First-principles data

* TiZnSn (P6_3/mmc, no. 194): DFT-r2SCAN crystal density 7.181 g cm⁻³, mean nearest-neighbor separation 2.746 Å, a 4.614 Å, cell parameter along the c axis 5.820 Å, average distance from the Sn site to its 3 nearest neighbors 2.664 Å